Computed values

| compound | symmetry | system | method | remark | top zone-centre optical mode [cm-1] |
|---|---|---|---|---|---|
| AlB2NSb2 | P3m1 | - | PET-MAD-S 1.6 (machine-learned potential) | without LO-TO splitting | 874 |
| Zr4Ni5Pt3Sn4 | P-43m | - | DFT (PBEsol) | without LO-TO splitting | 208 |
| Sc3SnP2 | P63/mmc | - | hybrid DFT (HSE06) | without LO-TO splitting | 367 |
| Ru3Ir2Co2 | R-3m | - | MACE-MPA-0 (machine-learned potential) | without LO-TO splitting | 211 |
| La2Cu2Se5 | P42/m | - | DFT (PBEsol) | without LO-TO splitting | 210 |
| CuAgSb2Se4 | Pmn21 | - | MACE-MPA-0 (machine-learned potential) | without LO-TO splitting | 204 |
| HfZrMoN2 | Cm | - | MACE-MPA-0 (machine-learned potential) | without LO-TO splitting | 544 |
| Ru3Ni3GeSi5 | P4mm | - | PET-OMat-S (machine-learned potential) | without LO-TO splitting | 407 |
| HfTiCSi | Pm | - | PET-OMAD-S (machine-learned potential) | without LO-TO splitting | 631 |
| C2H16Ga9N | P21 | - | r2SCAN+D3(BJ) | without LO-TO splitting | 3101 |
| V3WSi2C6 | P3m1 | - | MACE-MPA-0 (machine-learned potential) | without LO-TO splitting | 671 |
| InScB2N4 | P3m1 | - | DFT (r2SCAN) | without LO-TO splitting | 1194 |
| Ti2Ag3 | I4/mmm | - | DFT (PBEsol) | without LO-TO splitting | 214 |
| Zn3Hg3Se5Te | P3m1 | - | Stillinger-Weber (force field) | without LO-TO splitting | 318 |
| Pb2ZrTiO6 (PZT 50/50) | P4/mmm | - | MACE-MPA-0 (machine-learned potential) | without LO-TO splitting | 716 |
| LaSc2ZnN | P4/mmm | - | DFT (r2SCAN) | without LO-TO splitting | 410 |
| Sc3Au2Zn2Sn2 | Cm | - | DFT (PBEsol) | without LO-TO splitting | 226 |
| CuSiBiS | R3m | - | MACE-MPA-0+D3(BJ) (machine-learned potential) | without LO-TO splitting | 432 |
| Sc4PdCo3 | R-3m | - | MACE-MPA-0 (machine-learned potential) | without LO-TO splitting | 239 |
| InGaAlP3 | P3m1 | fixed InGaAlAs3 cell | DFT (r2SCAN) | without LO-TO splitting | 387 |
| Ru7Rh2Ni | P3m1 | - | MACE-MPA-0 (machine-learned potential) | without LO-TO splitting | 242 |
| TaNbWMo | F-43m | - | hybrid DFT (HSE06) | without LO-TO splitting | 245 |
| Zr2V4TaMoGe4 | I4mm | - | PET-OMAD-S (machine-learned potential) | without LO-TO splitting | 312 |
| Pb3SnCd2Se6 | P-3m1 | - | MACE-MPA-0 (machine-learned potential) | without LO-TO splitting | 164 |